Calculated properties

an independent-particle absorption spectrum (r2SCAN+U) gives shcherbinaite (V<sub>2</sub>O<sub>5</sub>) a maximum theoretical power conversion efficiency (PCE) of a solar absorber layer 100 nm thick of 5.9 %. an independent-particle absorption spectrum (r2SCAN+U) predicts that Ca<sub>3</sub>Cr<sub>2</sub>O<sub>7</sub> (No. 36) has a maximum theoretical power conversion efficiency (PCE) of a solar absorber layer 100 nm thick of 13.7 %.